Calculated properties

[r2SCAN meta-GGA] Ba6PtCu (R-3), (2-1-16) surface: surface energy = 0.39 J/m2
[r2SCAN meta-GGA] YPt2Zn4 (I4/mmm), (112) surface: surface energy = 1.31 J/m2
[DFT (PBEsol)] (100) B20 RuGe surface (P213): surface energy = 1.91 J/m2
[r2SCAN+rVV10] (011) BiTeBr surface (Pmmn): surface energy = 0.21 J/m2
[r2SCAN meta-GGA] (321) Ca3Ir4Ge4 surface (I-43m): surface energy = 1.38 J/m2
[DFT (PBEsol)] (301) Zr5AlSn2 surface (I4/mcm): surface energy = 1.86 J/m2
[r2SCAN meta-GGA] TaB (Cmcm), (001) surface: surface energy = 3.61 J/m2
[r2SCAN meta-GGA] (30-2) HfZrO surface (P21/c): surface energy = 2.03 J/m2
[r2SCAN+rVV10] (0001) HgGa4As4S surface (R3m) (remark: may be polar): surface energy = 0.93 J/m2
[r2SCAN meta-GGA] V3Mn3Si2 (R32), (10-14) surface: surface energy = 2.13 J/m2
[r2SCAN meta-GGA] (221) ErNi4P2 surface (P42/mnm), ISPIN = 1: surface energy = 1.70 J/m2
[r2SCAN meta-GGA] (111) Zr7Te surface (Fm-3m): surface energy = 1.41 J/m2
[r2SCAN meta-GGA] (112) scheelite-type SrZnF4 surface: surface energy = 0.57 J/m2
[r2SCAN meta-GGA] (111) CdSb-type ZnAs surface: surface energy = 0.53 J/m2
[r2SCAN meta-GGA] RhCuB (Fdd2), (101) surface: surface energy = 1.85 J/m2
[r2SCAN meta-GGA] (10-13) Ca3Al4Si6 surface (P-3m1): surface energy = 0.66 J/m2
[r2SCAN meta-GGA] (11-1) K4OsO5 surface (C2) (remark: may be polar): surface energy = 0.39 J/m2
[r2SCAN+rVV10] (110) AlCl3 surface (C2/m): surface energy = 0.27 J/m2
[r2SCAN meta-GGA] (221) ThWB4 surface (Cmmm): surface energy = 2.34 J/m2
[r2SCAN+rVV10] kyanite (Al2SiO5) (P-1), (001) surface: surface energy = 1.43 J/m2
[r2SCAN+U] (110) Li2NiF4 surface (Imma): surface energy = 0.60 J/m2
[r2SCAN meta-GGA] (131) FeZrSbO6 surface (P21/c): surface energy = 1.31 J/m2
[r2SCAN+rVV10] (100) AgC2O2 surface (P21/c): surface energy = 0.33 J/m2
[r2SCAN+rVV10] (001) ordered Mg0.5Hg0.5GeP2 surface (I-4): surface energy = 0.96 J/m2